Calculated properties

triclinic NiCo4Si10 (space group P-1), neutral Ni-on-Co antisite (site 2 of 2), 30-atom supercell, elemental reference states
functional: PET-OMat-S (machine-learned potential)
formation energy: 0.09 eV

tetragonal Ti4CN3 (space group P4/mmm), neutral vacant N site (site 2 of 2), 32-atom supercell, elemental reference states
functional: LAK
remark: doubtful: it includes the strain energy of another functional's geometry
formation energy: 2.92 eV

monoclinic Sb2OTe2 (space group C2/m), neutral vacant O site, 30-atom supercell, elemental reference states
functional: r2SCAN
remark: doubtful: it includes the strain energy of another functional's geometry
formation energy: 3.44 eV

Cs2SnCl6 (space group Fm-3m), neutral Sn vacancy, 36-atom cell, from the pure elements
functional: PET-OMat-S (machine-learned potential)
formation energy: 8.42 eV

Ga2AlAs3 (space group Cm), neutral As-on-Al antisite, 30-atom cell, from the pure elements
functional: LDA
remark: doubtful: it includes the strain energy of another functional's geometry
formation energy: 2.21 eV

rhombohedral sodium yttrium sulfide (space group R-3m), neutral vacant Y site, 28-atom supercell, elemental reference states
functional: r2SCAN
formation energy: 10.70 eV

orthorhombic TiSi2O6 (space group C222), neutral vacant O site (next to 2 Si), 36-atom supercell, elemental reference states
functional: SevenNet-l3i5 (machine-learned potential)
formation energy: 5.72 eV

rhombohedral GeBiSbTe4 (space group R3m), neutral Te-on-Bi antisite, 28-atom supercell, elemental reference states
functional: PET-MAD-S 1.6 (machine-learned potential)
remark: doubtful: it includes the strain energy of another functional's geometry
formation energy: 1.26 eV